Computed values

Ca3PuS4 (P4/mmm) by r2SCAN meta-GGA => bandgap calculated with spin–orbit coupling (SOC) 0.00 eV
Cu2ZnF8 (P4/mcc) by r2SCAN meta-GGA => average volume per atom 11.8 Å³/atom
Zr5TiRh6 (C2/m) by r2SCAN meta-GGA => mean imaginary part of the interband dielectric function from 800 to 2500 nm 35
La6ZnGa5 (Immm) by r2SCAN meta-GGA => 450 nm reflectance 60 %, 550 nm reflectance 64 %, 633 nm reflectance 58 %, 650 nm reflectance 58 %
LiMnPO4 (Cmcm) by r2SCAN+U => mean Mn spin magnetic moment including the spin polarization it induces 5 Bohr magnetons
CsLu(SeO4)2 (P-3) by r2SCAN meta-GGA => electron occupation of the 4p subshell per selenium atom 1.4, DOS-weighted average of E − E_VBM over occupied Se 4p states -5.10 eV, electron occupation of the 2p subshell per oxygen atom 4.9, DOS-weighted average of E − E_VBM over occupied O 2p states -1.87 eV
NbHPo2 (R3m) by r2SCAN+rVV10 => energy spacing of the two uppermost valence bands 1.54 eV
Pu4ZrO10 (R-3m) by r2SCAN meta-GGA => conduction-band effective mass parallel to the ab plane 4.0 m₀
Ba3Cr(BO3)3 (R-3) by HSE06 hybrid DFT => calculated electronic band gap 4.73 eV
CsHg3Cl7 (C2/m) by r2SCAN+rVV10 => average volume per atom 27.7 Å³/atom
InGaRhS4 (Imma) by r2SCAN meta-GGA => maximum ρλ over the transport axes 48.6 ×10⁻¹⁶ Ω m²
YPdSn3 (Cmmm) by r2SCAN meta-GGA => absorption cross section per unit volume of a small sphere in water from 400 to 700 nm 14 μm²/μm³, absorption cross section per unit volume of a small sphere in water from 700 to 1350 nm 3.9 μm²/μm³
La2AgZn4In3 (P-4m2) by r2SCAN meta-GGA => interband imaginary permittivity ε″ at 0.5 eV 70, interband imaginary permittivity ε″ at 0.75 eV 37, interband imaginary permittivity ε″ at 1 eV 25, interband imaginary permittivity ε″ at 1.25 eV 23, interband imaginary permittivity ε″ at 1.5 eV 21, interband imaginary permittivity ε″ at 2 eV 21
KBeCl3 (C2/m) by r2SCAN+rVV10 => elastic tensor component C44 12.6 GPa, elastic tensor component C55 8.6 GPa, elastic tensor component C66 12.4 GPa, elastic tensor component C15 2.5 GPa, elastic tensor component C25 -0.5 GPa, elastic tensor component C35 3.0 GPa
CuCoMn4S8 (F-43m) by r2SCAN meta-GGA => wavelength at the reflectance minimum 620 nm, reflectance at the dip minimum 30 %
DyCuPb (P6_3mc) by r2SCAN meta-GGA => unscreened free-electron (Drude) plasma energy 2.03 eV, minimum unscreened plasma energy over polarizations 1.38 eV, lowest volume plasmon energy E_p 13.38 eV, solar absorptance α_s (opaque) 48 %, visible transmittance T_vis at a film thickness of 10 nm 16 %, spectral width of the hyperbolic regime 0.00 eV